DFT-LDA run on orthorhombic Pb4Sn2S3Se3 (Pmm2), neutral Se monovacancy (VSe) (site 2 of 3), simulation box of 24 atoms finished: calculated gap between filled and empty levels = 0.000 eV
r2SCAN meta-GGA run on monoclinic Hg7Se2Te5 (Cm), P dopant on a Se site (PSe) (site 1 of 2), 1 in every 6 substituted finished: calculated gap between filled and empty levels = 0.000 eV